Calculated properties

low-density a-InGaZnO4 model with ρ = 5.24 g·cm⁻³, In atom (bonded to 6 O at 2.10 to 2.51 Å), pristine structure from quench run 2
functional: r2SCAN with semicore states
remark: such values missed their lab check, which had only other elements; a learned potential made the glass
¹¹⁵In NQCC (C_Q): 189 MHz

In2O3 (amorphous), In atom (bonded to 6 O at 2.09 to 2.35 Å) (the lower in coupling of 2 such), pristine structure from quench run 1
functional: DFT (r2SCAN)
remark: such values missed their lab check, which had only other elements; a learned potential made the glass
¹¹⁵In NQCC (C_Q): -164 MHz
quadrupolar asymmetry: 0.23